Computed values

1. tetragonal CaAu4Ag2 [I4/mmm]: DFT (PBEsol) mean atomic volume 19 Å³ per atom
2. tetragonal HfRuCuSi2 [I-4m2]: DFT (PBEsol) lowest ω_opt(Γ) (< 0 if imaginary) 118.3 1/cm
3. monoclinic Si2S3O [C2], (010) biaxial strain, ε_∥ = +3%, ε_⊥ = 0: r2SCAN meta-GGA ΔE vs. the undeformed cell 10.80 meV atom⁻¹, average in-plane stress (tensile positive) 2.641 GPa
4. WSi [P4/nmm]: r2SCAN meta-GGA density of states N(E) averaged over approximately E_F ± 0.2 eV 0.228 states/eV per atom, mean Fermi velocity ⟨v_F⟩ 5.218 10⁵ m/s, Hill shear modulus 175.7 GPa, polycrystalline Young's modulus (Hill) 428.8 GPa, elastic constant C11 398.9 GPa, elastic constant C12 172.2 GPa
5. orthorhombic Co2Sn3Pb [Fmm2], pressure: 8 GPa: r2SCAN meta-GGA (remark: without LO-TO splitting) highest phonon wavenumber at q = 0 (without LO–TO splitting) 243 1/cm
6. Ti3Ag [Pm-3n], -3% biaxial strain in the (001) plane, other dimensions held: HSE06 hybrid DFT computed bandgap energy 0.0 eV
7. tetragonal NiCuAl2 [P4/mmm], at the lattice parameters of NiPtAl2: BEEF-vdW density of states N(E) averaged over approximately E_F ± 0.2 eV 0.253 states/eV per atom, mean Fermi velocity ⟨v_F⟩ 9.096 10⁵ m/s, max. atomic spin moment m_s 0.000 μ_B
8. monoclinic Tl2Pb2S3 [C2/m], (001) plane strained biaxially by -2%: rVV10 (remark: without LO-TO splitting) highest phonon wavenumber at q = 0 (without LO–TO splitting) 240 1/cm
9. orthorhombic Zr2MgAl [Cmmm]: PBEsol+SOC density of states N(E) averaged over approximately E_F ± 0.2 eV 0.812 states/eV per atom
10. RuRhCdSn [F-43m], on the lattice of RuRhZnSn: r2SCAN meta-GGA lowest ω_opt(Γ) (< 0 if imaginary) 199.8 1/cm
11. CsNa2LaCl6 [R3]: DFT (PBEsol) Hill shear modulus 5.69 GPa, polycrystalline Young's modulus (Hill) 15.12 GPa, elastic constant C11 22.92 GPa, elastic constant C12 12.80 GPa, elastic constant C13 10.29 GPa, elastic constant C33 20.29 GPa
12. orthorhombic BaPdZn2Ga [Imm2], pressure: 2 GPa: BEEF-vdW mean atomic volume 22 Å³ per atom
13. ZrV2C2 [Immm]: r2SCAN meta-GGA density of states N(E) averaged over approximately E_F ± 0.2 eV 0.365 states/eV per atom, intraband plasma frequency ω_p (isotropic average) 3.628 eV, direction-averaged ρλ 16.45 10⁻¹⁶ Ω m²
14. trigonal BaCa2Bi2 [P-3m1]: DFT (PBEsol) Θ_D (elastic) 168.2 K
15. rhombohedral RbAsTe2 [R3m]: DFT (PBEsol) mean atomic volume 33 Å³ per atom
16. trigonal AlAg2InO4 [P-3m1], at the lattice parameters of ScAg2InO4: DSH computed smallest valence-to-conduction band gap at the same k-point 3.627 eV